Computed values

Al2 O3 (Pm), point defect Cd_Al (site 6 of 6), 1/12 substitution | r2SCAN+rVV10 | total magnetic moment per cell 1 μ_B | highest spin moment of any atom 0.280 μ_B